Within HSE06 on r²SCAN geometries, a Zn atom (bonded to 3 O; to 4 O without the defect; 1.80 Å from the defect) at an O vacancy holding one H (charge -1; as H on metal; the missing O was bonded to 2 In and 2 Zn; nearest metals In at 1.7 Å, Zn at 1.8 Å, In at 2.1 Å, Zn at 2.3 Å and Ga at 3.4 Å) in amorphous InGaZnO4 with a low mass density of 5.24 g cm⁻³ (remark: such values missed their lab check; a learned potential made the glass; it may ionize in a larger cell; metals trap two of the electrons, and in HSE06 such forms are almost never as stable as charge +1; the sign means little, as η is near 1) is found to have a C_Q (e²qQ/h) of ⁶⁷Zn of 27.0 MHz.